Simulation summary

When the gas-phase dissociative ionization e⁻ + FeCp(SiH3)(CO) → Fe(SiH3)(CO) + Cp⁺ + 2 e⁻ is calculated with ωB97M-V//ωB97X-D3(BJ) (remark: not checked against measurements), the thermodynamic threshold energy at 0 K is 11.44 eV.
We ran DD-PBE0 on HSE06 geometries on the Cu_Si defect in quartz (SiO2) (#154) (charge -2, spin 1/2, about C2 symmetry, nucleus: Si with 4 O at 1.59 to 1.62 Å, 5.94 Å from the atom with the most spin, mean of 2 alike) and found that its Voronoi atomic spin population ρ is 0.000 electrons.
We ran r2SCAN-D4//rev-vdW-DF2 on solid Mo(iPr-guan)(C3H7N)Cl3 (C3H7N has SMILES CC(C)[N-2]) (molecular crystal, space group P-1, 2 formula units per primitive cell, hypothetical packing copied from the W analogue, an ordered model of a disordered crystal) (remark: the same calculation in rev-vdW-DF2 missed its lab check on differences between like compounds) and found that its magnitude of the static lattice energy (vibrations neglected) is 131.4 kJ mol⁻¹, its heat of sublimation at 298 K (approximated as static energy − 2RT) is 126.5 kJ mol⁻¹ and its ΔE_disp (D4 part of the static sublimation energy) is 71.9 kJ mol⁻¹.
When the reaction Mo(MeCp)(CO)2(NO) → Mo(MeCp)(CO)(NO)* + CO (Mo(MeCp)(CO)2(NO) = dicarbonyl(methylcyclopentadienyl)(nitrosyl)molybdenum) on β-Si3N4(0001) with 6.0 OH and 6.0 NH per nm² (1.50 nm² cell) is calculated with HSE06-D3(BJ)//r2SCAN+rVV10 (remark: r2SCAN+rVV10 missed its lab check on barriers; a lower path may exist; the slab has a lower form), the activation barrier from the adsorbed state is 1.56 eV and the saddle-point energy relative to the isolated reactants is 0.74 eV.
We ran ωB97X-D3(BJ) on gaseous BiMe2⁺ (singlet, cation of: dimethylbismuth) and found that its central atom–ligand distance d(Bi–C) is 2.190 Å and its θ(C–Bi–C) is 94 deg.
We ran hybrid DFT (HSE06) on Lu/Ta co-substituted Pca2₁ ZrO2 (Lu on 12.5% of cation sites, Ta on 12.5% of cation sites) (stress-free, one quasi-random Zr24Lu4Ta4O64 cell, single domain, axis 1 the long one and 3 along the polarization as counted from fluorite) (remark: not checked against measurements) and found that its piezo coefficient d33 is -1.9 pm/V, its piezo coefficient d31 is -6.7 pm/V, its piezo coefficient d32 is -2.1 pm/V, its piezo coefficient d15 is -5.1 pm/V, its piezo coefficient d24 is 7.4 pm/V and its d33,f piezo coefficient of a clamped thin film (c-axis direction) is -4.06 pm/V.
We ran rev-vdW-DF2 on the dissociation of adsorbed CH2CCH into adsorbed CH2CC and H on Cu(111) and found that its length of the breaking C-H bond in the transition state is 1.52 Å, its absolute value of the transition-state imaginary frequency, frozen slab is 1112 cm-1, its transition-state net Bader charge of the adsorbate is -0.67 e and its E_ZPE(TS) − E_ZPE(IS) is -0.17 eV.
When the Na_Al defect in zinc-blende AlSb is calculated with r2SCAN+rVV10 with HSE06 band edges (remark: such peaks were too low in GaN), the luminescence peak if a centre of charge -2 captures a hole radiatively is 0.72 eV.